Simulation summary

- CuAu-ordered Ga0.5Al0.5As [P-4m2, #115], H_i, atomically ordered alloy: DFT-HSE06 dNN(H–As) at q = +1 1.51 angstrom, dNN(H–Al) at q = -1 1.82 angstrom